According to ωB97X-D3(BJ), gaseous WO2(OH)2⁻ (doublet, anion of: dihydroxodioxotungsten) has a Hirshfeld charge on the W atom of 0.56 e, a Hirshfeld charge on each lone O on the central W of -0.49 e, a least positive Hirshfeld charge on one hydroxo ligand of -0.29 e, a most positive Hirshfeld charge on one hydroxo ligand of -0.28 e, a Hirshfeld spin population on the W atom of 0.84 and a Hirshfeld spin population on each lone O on the central W of 0.01.
At the ωB97X-D3(BJ) level, gaseous WClBr3⁺ (doublet, cation of: tribromochlorotungsten) shows a Hirshfeld charge on the W atom of 0.53 e, a Hirshfeld charge on the Cl atom of 0.07 e, a Hirshfeld charge on each Br atom of 0.14 e, a Hirshfeld spin population on the W atom of 0.72, a Hirshfeld spin population on the Cl atom of 0.06 and a Hirshfeld spin population on each Br atom of 0.06.
At the ωB97X-D3(BJ) level, gaseous WOS2⁻ (doublet, anion of: oxodisulfidotungsten) shows a Hirshfeld charge on the W atom of 0.35 e, a Hirshfeld charge on the O atom of -0.42 e, a Hirshfeld charge on each S atom of -0.47 e, a Hirshfeld spin population on the W atom of 1.05, a Hirshfeld spin population on the O atom of -0.01 and a Hirshfeld spin population on each S atom of -0.02.
At the ωB97X-D3(BJ) level, gaseous WClBr⁻ (sextet, anion of: bromochlorotungsten) (remark: a ground state's spin is unsure; the ion may have a lower form) shows a Hirshfeld charge on the W atom of -0.10 e, a Hirshfeld charge on the Cl atom of -0.44 e, a Hirshfeld charge on the Br atom of -0.46 e, a Hirshfeld spin population on the W atom of 4.64, a Hirshfeld spin population on the Cl atom of 0.17 and a Hirshfeld spin population on the Br atom of 0.18.
According to ωB97X-D3(BJ), gaseous WI⁻ (quintet, anion of: tungsten monoiodide) (remark: a ground state's spin is unsure) has a Hirshfeld charge on the W atom of -0.58 e, a Hirshfeld charge on the I atom of -0.42 e, a Hirshfeld spin population on the W atom of 3.89 and a Hirshfeld spin population on the I atom of 0.11.
According to ωB97X-D3(BJ), gaseous W(CO)4(PF3) (name: tetracarbonyl(trifluorophosphine)tungsten) has a Hirshfeld charge on the W atom of 0.08 e, a least positive Hirshfeld charge on one carbonyl ligand of -0.10 e, a most positive Hirshfeld charge on one carbonyl ligand of 0.01 e and a Hirshfeld charge on the trifluorophosphine ligand of 0.03 e.
At the ωB97X-D3(BJ) level, gaseous W(O)Me2 (name: dimethyloxotungsten) (remark: a ground state's spin is unsure) shows a Hirshfeld charge on the W atom of 0.65 e, a Hirshfeld charge on the O atom of -0.34 e, a Hirshfeld charge on each methyl ligand of -0.15 e, a Hirshfeld spin population on the W atom of 1.90, a Hirshfeld spin population on the O atom of -0.03 and a Hirshfeld spin population on each methyl ligand of 0.07.
At the ωB97X-D3(BJ) level, gaseous WOCl4(C2H4)⁺ (doublet, rearranged, cation of: tetrachloro(ethylene)oxotungsten) shows a Hirshfeld charge on the W atom of 0.73 e, a Hirshfeld charge on the O atom of -0.19 e, a least positive Hirshfeld charge on one Cl atom of -0.01 e, a most positive Hirshfeld charge on one Cl atom of 0.06 e, a Hirshfeld spin population on the W atom of 0.01 and a Hirshfeld spin population on the O atom of 0.00.
According to ωB97X-D3(BJ), gaseous WO(OH)2 (name: dihydroxooxotungsten) has a Hirshfeld charge on the W atom of 0.53 e, a Hirshfeld charge on the lone O on the central W of -0.34 e and a Hirshfeld charge on each hydroxo ligand of -0.10 e.
According to ωB97X-D3(BJ), gaseous W(CO)3(NH3)⁺ (doublet, cation of: amminetricarbonyltungsten) has a Hirshfeld charge on the W atom of 0.49 e, a least positive Hirshfeld charge on one carbonyl ligand of 0.00 e, a most positive Hirshfeld charge on one carbonyl ligand of 0.09 e, a Hirshfeld charge on the ammine ligand of 0.40 e, a Hirshfeld spin population on the W atom of 0.69 and a lowest Hirshfeld spin population on one carbonyl ligand of 0.06.
According to ωB97X-D3(BJ), gaseous WCpH2⁻ (triplet, anion of: (cyclopentadienyl)dihydridotungsten) has a Hirshfeld charge on the W atom of -0.05 e, a Hirshfeld charge on the cyclopentadienyl ligand of -0.50 e, a least positive Hirshfeld charge on one lone H on the central W of -0.23 e, a most positive Hirshfeld charge on one lone H on the central W of -0.22 e, a Hirshfeld spin population on the W atom of 1.67 and a Hirshfeld spin population on the cyclopentadienyl ligand of 0.26.
At the ωB97X-D3(BJ) level, gaseous WMe4⁻ (doublet, anion of: tetramethyltungsten) shows a Hirshfeld charge on the W atom of 0.23 e, a Hirshfeld charge on each methyl ligand of -0.31 e, a Hirshfeld spin population on the W atom of 0.82 and a Hirshfeld spin population on each methyl ligand of 0.04.